DFT results

Crystal & Symmetry & Case & Method & Remark & Surface energy [J/m2] \\
\hline
GdCr$_2$Si$_2$ & I4/mmm, no. 139 & (100) facet, thickness t = 3.8 Å & PET-OMat-S (machine-learned potential) & - & 2.18 \\
YPt3P & I4mm & (100) surface, 4.0 Å film & DFT-PBEsol & - & 1.57 \\
InSeO3F & P-1 & (100) surface, 8.2 Å film & DFT-PBEsol & - & 0.35 \\
YAuAgIn & F$\bar{4}$3m, no. 216 & (110) facet, thickness t = 7.3 Å & DFT-r2SCAN & - & 1.05 \\
TiRhPtZn & I-4m2 & (100) surface, 6.0 Å film & DFT-r2SCAN & - & 2.32 \\
B20 MnSi & P213 & (001) surface, 4.5 Å film & PET-OMat-S (machine-learned potential) & - & 2.02 \\
MgCd$_4$Se$_5$ & I$\bar{4}$, no. 82 & (100) facet, thickness t = 19.1 Å & r2SCAN+D3(BJ) & doubtful: it includes the strain energy of another functional's geometry & 0.80 \\
LaYPdCu & F$\bar{4}$3m, no. 216 & (110) facet, thickness t = 10.0 Å & DFT (LDA) & doubtful: it includes the strain energy of another functional's geometry & 0.96 \\
BaPtZn & P6$_3$/mmc, no. 194 & (11$\bar{2}$0) facet, thickness t = 4.4 Å & DFT-HSE06 & doubtful: it includes the strain energy of another functional's geometry & 0.56 \\
Ni$_2$Se$_3$ & R$\bar{3}$c, no. 167 & (10$\bar{1}$1) facet, thickness t = 5.0 Å & HISS & doubtful: it includes the strain energy of another functional's geometry & 0.45 \\
La$_2$IrPd & Fm$\bar{3}$m, no. 225 & (110) facet, thickness t = 7.6 Å & DFT-r2SCAN & - & 0.92 \\
beta-cristobalite-type GeO$_2$ & I$\bar{4}$2d, no. 122 & (110) facet, thickness t = 5.4 Å & SCAN & doubtful: it includes the strain energy of another functional's geometry & 1.63 \\
CsVI3 & P63/mmc & (10-10) surface, 20.7 Å film & SevenNet-0+D3(BJ) (machine-learned potential) & not the ground state & 0.15 \\
Cs$_3$ClBr$_2$ & P$\bar{3}$m1, no. 164 & (10$\bar{1}$0) facet, thickness t = 4.3 Å & DFT-PBEsol & - & 0.20 \\
ThNiSi & I4$_1$md, no. 109 & (110) facet, thickness t = 10.0 Å & DFT (LDA) & doubtful: it includes the strain energy of another functional's geometry & 1.74 \\
WMo & P4/nmm, no. 129 & (100) facet, thickness t = 4.4 Å & N12 & doubtful: it includes the strain energy of another functional's geometry & 3.18 \\